Computed values

r²SCAN predicts that monoclinic GeN2OSi [Cm] (-0.75% biaxial strain in the (100) plane) has an electron band mass of 0.41 m₀. GGA-PBE gives orthorhombic MoO9W2 [Cmmm] (-1.5% uniaxial strain along [010]) (remark: doubtful: the gap is so narrow that the bands may be inverted) an electron band mass of 0.23 m₀. mBJ predicts that trigonal ordered ZnS0.5Se0.5 [P3m1] has an electron band mass of 0.24 m₀. r²SCAN gives tetragonal HfO6Sr2Zr [P4/m] (on the lattice of Sr2HfTiO6) an electron band mass of 0.50 m₀.